interstitial H near the interface of SiO2 on the polar faces of GaN, 1.8 Å into the amorphous SiO2 from interface 1, the Ga face, (0001), of GaN against SiO2, bonded to 1 O at charge +1, bonded to 1 Ga at charge -1 by TASK (remark: one site in one model; the same calculation in HSE06 missed its lab check) → energy of the +1/-1 transition level relative to the valence-band edge of GaN 1.80 eV
interstitial H near the interface of Si3N4 on GaN(1-100), 3.4 Å into the amorphous Si3N4 from interface 2, bonded to 1 N at charge +1, bonded to 1 Si at charge -1 by r2SCAN meta-GGA (remark: one site in one model; one charge is only metastable; the H stays a proton, with its electrons on the stack's own atoms; not converged with the cell's size; the same calculation in HSE06 missed its lab check) → energy of the +1/0 transition level relative to the valence-band edge of GaN 4.96 eV